Calculated properties

With HSE06+SOC, we obtain for holes in ordered Ba0.2Ca0.8Se [C2/m] a thermopower S with 1e+18 carriers/cm³ at 300 K of 489 μV/K, a thermopower S with 1e+19 carriers/cm³ at 300 K of 294 μV/K, a thermopower S with 1e+20 carriers/cm³ at 300 K of 120 μV/K and a thermopower S with 1e+21 carriers/cm³ at 300 K of 32 μV/K.

Calculations on electrons in Mg4Te3S [Pmm2] with r²SCAN+SOC yield a thermopower S with 1e+18 carriers/cm³ at 300 K of -332 μV/K, a thermopower S with 1e+19 carriers/cm³ at 300 K of -151 μV/K and a thermopower S with 1e+20 carriers/cm³ at 300 K of -43 μV/K.

Calculations on holes in MgCdSe2 [Cm] with HSE06+SOC yield a thermopower S with 1e+18 carriers/cm³ at 300 K of 528 μV/K, a thermopower S with 1e+19 carriers/cm³ at 300 K of 335 μV/K, a thermopower S with 1e+20 carriers/cm³ at 300 K of 168 μV/K and a thermopower S with 1e+21 carriers/cm³ at 300 K of 50 μV/K.

Calculations on free carriers (electrons) in Ba2CaC6O6N6 [R-3] with HSE06+SOC yield a thermopower S with 1e+18 carriers/cm³ at 300 K of -736 μV/K, a thermopower S with 1e+19 carriers/cm³ at 300 K of -538 μV/K, a thermopower S with 1e+20 carriers/cm³ at 300 K of -340 μV/K and a thermopower S with 1e+21 carriers/cm³ at 300 K of -146 μV/K.

With HSE06+SOC, we obtain for free carriers (electrons) in WSe2 [P-6m2] a thermopower S with 1e+18 carriers/cm³ at 300 K of -501 μV/K, a thermopower S with 1e+19 carriers/cm³ at 300 K of -305 μV/K, a thermopower S with 1e+20 carriers/cm³ at 300 K of -137 μV/K and a thermopower S with 1e+21 carriers/cm³ at 300 K of -68 μV/K.

With HSE06+SOC, we obtain for free carriers (electrons) in Ca(AsF6)2 [P-4m2] a thermopower S with 1e+18 carriers/cm³ at 300 K of -462 μV/K, a thermopower S with 1e+19 carriers/cm³ at 300 K of -267 μV/K, a thermopower S with 1e+20 carriers/cm³ at 300 K of -102 μV/K and a thermopower S with 1e+21 carriers/cm³ at 300 K of -24 μV/K.

Calculations on free carriers (electrons) in CaBeB2O5 [P21/c] with HSE06+SOC yield a thermopower S with 1e+18 carriers/cm³ at 300 K of -460 μV/K, a thermopower S with 1e+19 carriers/cm³ at 300 K of -264 μV/K, a thermopower S with 1e+20 carriers/cm³ at 300 K of -98 μV/K and a thermopower S with 1e+21 carriers/cm³ at 300 K of -33 μV/K.

With r²SCAN+SOC, we obtain for free carriers (electrons) in Nb2FePdSn2 [I-42d] (remark: The undoped crystal's own electrons and holes change the coefficient by 10 μV/K or more up to 10¹⁸ per cm³ at 600 K and up to 10¹⁹ at 900 K, and the second set's often at heavier doping and lower temperature too. Those values hang on the gap, and on giving electrons and holes the same relaxation time. HSE06 gives these bands a gap of 0.81 eV) a thermopower S with 1e+18 carriers/cm³ at 300 K of -571 μV/K, a thermopower S with 1e+19 carriers/cm³ at 300 K of -375 μV/K, a thermopower S with 1e+20 carriers/cm³ at 300 K of -192 μV/K and a thermopower S with 1e+21 carriers/cm³ at 300 K of -67 μV/K.

With r²SCAN+SOC, we obtain for holes in α-Sn2P2O7 a thermopower S with 1e+18 carriers/cm³ at 300 K of 634 μV/K, a thermopower S with 1e+19 carriers/cm³ at 300 K of 437 μV/K, a thermopower S with 1e+20 carriers/cm³ at 300 K of 249 μV/K and a thermopower S with 1e+21 carriers/cm³ at 300 K of 97 μV/K.

Calculations on electrons in Ba2La3Si3O12F [P63/m] with r²SCAN+SOC (remark: The electrons are so heavy that they may hop rather than move in bands, which the calculation assumes) yield a thermopower S with 1e+18 carriers/cm³ at 300 K of -828 μV/K, a thermopower S with 1e+19 carriers/cm³ at 300 K of -630 μV/K, a thermopower S with 1e+20 carriers/cm³ at 300 K of -432 μV/K and a thermopower S with 1e+21 carriers/cm³ at 300 K of -238 μV/K.

With r²SCAN+SOC, we obtain for holes in NaGaO2 [Pna21] a thermopower S with 1e+18 carriers/cm³ at 300 K of 694 μV/K, a thermopower S with 1e+19 carriers/cm³ at 300 K of 496 μV/K, a thermopower S with 1e+20 carriers/cm³ at 300 K of 306 μV/K and a thermopower S with 1e+21 carriers/cm³ at 300 K of 156 μV/K.

With HSE06+SOC, we obtain for free carriers (electrons) in KAl2(PO4)2F·4H2O [Pba2] a thermopower S with 1e+18 carriers/cm³ at 300 K of -416 μV/K, a thermopower S with 1e+19 carriers/cm³ at 300 K of -224 μV/K and a thermopower S with 1e+20 carriers/cm³ at 300 K of -73 μV/K.